Simulation summary

Q: What does rev-vdW-DF2//r²SCAN+rVV10 give for SiCl₄/bixbyite-In₂O₃(111) (clean surface) (coverage 0.56 per nm², reacted: split into SiCl3 (on O) and Cl (on In), 1 Si-Cl bond opened) (remark: not checked against measurements; other products may be lower)?
A: The energy change on reactive adsorption of the gas-phase molecule (negative if exothermic) is -2.79 eV.

Task: estimate the ωB97M-V//ωB97X-D3(BJ) result for gas-phase bond cleavage in V(O)H₃⁻ yielding V(O)H₂ + H⁻ (remark: not checked against measurements).
Answer: ΔE_diss(0 K) 3.71 eV

Task: estimate the r²SCAN+rVV10 result for Al(111) with adsorbed ZrCl₄ and no other surface species or termination layer (molecular adsorption, coverage 0.91 nm⁻²).
Answer: d_min(Zr_ads-Al_surf) 2.89 Å, d_min(Cl_ads-Al_surf) 2.34 Å and largest Zr-Cl bond length change upon adsorption 0.264 Å

Task: estimate the LAK on r²SCAN geometries result for a Zn atom (bonded to 4 O at 1.90 to 2.12 Å) in a-InGaZnO₄ at a low density of 4.75 g/cm³ (non-defective cell, melt-quench realization 8) (remark: such values missed their lab check; a learned potential made the glass).
Answer: electric quadrupole interaction constant C_Q(⁶⁷Zn) 18.9 MHz

Task: estimate the HSE06 + Boltzmann transport with a constant mean free path result for PtCd [P4/mmm, no. 123] (r2SCAN-relaxed structure) (remark: the same calculation in r2SCAN missed its lab check; the mean Hall coefficient's sign depends on the scattering that is assumed).
Answer: ordinary Hall effect (OHE) coefficient in a weak a-axis magnetic field at 295 K (negative for electrons) -0.649 ×10⁻¹⁰ m³/C, ordinary weak-field Hall coefficient at 295 K with the field along the c axis (negative for electron-like carriers) 3.12 ×10⁻¹⁰ m³/C and ordinary ⟨RH⟩ (295 K, B → 0, orientation average) 0.609 ×10⁻¹⁰ m³/C

Task: estimate the optB88-vdW//rev-vdW-DF2 result for SiH₂I* dissociation to SiH₂* + I* at the (110) surface of molybdenum (remark: not checked against measurements).
Answer: reaction energy at infinite separation of the adsorbed species -1.46 eV

Q: What does DFT (LDA) give for Sr and Hf co-doped wurtzite AlN (4.17% and 4.17% of cation sites, respectively) (cell and ions relaxed to zero stress, single Al₄₄Sr₂Hf₂N₄₈ SQS cell)?
A: The piezoelectrically stiffened longitudinal sound velocity along the c axis is 9.52 km/s.

Task: estimate the LAK result for Si on Hf's site in a stack of monoclinic HfO₂(001) between TaN(001) electrodes (2.5 Å from the outermost electrode layer at interface 1, site with 1 N + 6 O nearest neighbours, areal density 7.5×10¹³ cm⁻²) (remark: one site in one model; includes a wider rearrangement of the stack; not checked against measurements).
Answer: defect formation energy at the Fermi level of the electrode, relative to Si and hcp Hf 3.68 eV

Task: estimate the transition-state theory on rev-vdW-DF2//r²SCAN+rVV10 result for the reaction HfCpCl3 → C5H4Cl3Hf* + H* (by C-H scission; HfCpCl3 = trichloro(cyclopentadienyl)hafnium) on bare W(110) slab (surface cell area 1.13 nm², p = 10 Pa) (remark: this method missed its lab check on sticking probabilities; a lower path may exist; with estimated vibrations).
Answer: log10 of the reverse rate constant in s⁻¹ at 250 °C 2.4 and log10 of the probability of reaction per gas-surface collision at 250 °C 0.0

Task: estimate the HSE06-D3(BJ)//r²SCAN+rVV10 result for the reaction O-GaMe2* → O-Ga(CH2)* + CH4 (hydrogen transfer between ligands; following O-H* + GaMe3 → O-GaMe2* + CH4; the grafted Ga is bonded to one O and one OH of the surface) on hydroxylated α-cristobalite SiO₂(101) with 4.9 single silanols per nm² (1.63 nm² supercell) (remark: not checked against measurements; a lower path may exist; other bonds change too).
Answer: backward barrier from the adsorbed products 4.19 eV

Q: What does HSE06 on r²SCAN geometries give for a Ga atom (neighbours O at 1.89, 1.90 and 1.91 Å; nearest metal Zn at 2.99 Å; 1.64 Å from the defect) with the most spin in its sphere at an O vacancy (charge +1; the missing O was bonded to 1 In, 1 Ga and 2 Zn; nearest metals Ga at 1.6 Å, Zn at 1.9 Å, Zn at 2.3 Å, In at 2.7 Å and Ga at 3.5 Å) in amorphous In-Ga-Zn-O (In:Ga:Zn = 1:3:2) (remark: a learned potential made the glass; this form is never the stable one in HSE06)?
A: The site-projected s spin magnetisation (PAW sphere) is 0.146 electrons, the p component of the local spin magnetization in the PAW sphere is 0.123 electrons and the d-projected spin population within the atomic PAW sphere is 0.007 electrons.

Q: What does r²SCAN+rVV10 give for the reaction [C4H9S]* + Hf(MeCp)2Me2 → Me* + [C4H9S]Hf(MeCp)2Me (Hf(MeCp)2Me2 = dimethylbis(methylcyclopentadienyl)hafnium) at a full inhibitor layer of butanethiol (bound by BuSH + OH* → C4H9S* + H2O; 3.3 per nm²) on amorphous HfO₂ surface with an OH density of 6.7 nm⁻² (surface cell area 1.19 nm²) (remark: an unconfirmed saddle; one patch of a glass that a learned potential made)?
A: The shorter reacting Hf-S distance at the transition state is 2.73 Å, the reacting Hf-S distance at the transition state (longer of two) is 3.42 Å, the shorter reacting C-Hf distance at the transition state is 2.47 Å and the reacting C-Hf distance at the transition state (longer of two) is 2.54 Å.